First-principles data

We ran PBEsol on tetragonal Ni₃ZnAl₂(110) (space group P4/mmm, no. 123) (8.1 Å film) and found that its surface energy per unit area is 1.78 J/m^2.
When the (010) surface of Y2GeAs (space group Cmcm) (11.1 Å film) is calculated with PET-MAD-S 1.6 (machine-learned potential), the surface energy per unit area is 0.79 J/m^2.
We ran r²SCAN on tetragonal Mg₂HgZn₂Se₅(100) (space group I4̄m2, no. 119) (8.3 Å film) and found that its surface energy per unit area is 0.40 J/m^2.
We ran PET-OMat-S (machine-learned potential) on the (010) surface of ZnSn4 (space group Ccce) (11.8 Å film) and found that its surface energy per unit area is 0.30 J/m^2.